DFT results

| compound | symmetry | theory | result |
|---|---|---|---|
| V3MnIr6 | P2_1/m | r²SCAN | electrons per atom (filled shells, V 3d) 3.9; band centre from the Fermi level (filled shells, V 3d) -2.27 eV; electrons per atom (filled shells, Mn 3d) 5.6; band centre from the Fermi level (filled shells, Mn 3d) -2.86 eV; electrons per atom (filled shells, Ir 5d) 7.9; band centre from the Fermi level (filled shells, Ir 5d) -3.66 eV |
| Ba3Au2As4 | C2/m | r2SCAN+rVV10 | electrons per atom (filled shells, As 4p) 4.2; band centre from the Fermi level (filled shells, As 4p) -2.58 eV |
| RhPdSb4 | P2_1/c | r²SCAN | electrons per atom (filled shells, Sb 5p) 3.2; band centre from the Fermi level (filled shells, Sb 5p) -2.89 eV |
| ScIr2Ga7 | I4/mmm | r²SCAN | electrons per atom (filled shells, Sc 3d) 2.1; band centre from the Fermi level (filled shells, Sc 3d) -2.25 eV; electrons per atom (filled shells, Ir 5d) 8.1; band centre from the Fermi level (filled shells, Ir 5d) -3.00 eV; electrons per atom (filled shells, Ga 4s) 1.1; band centre from the Fermi level (filled shells, Ga 4s) -6.70 eV |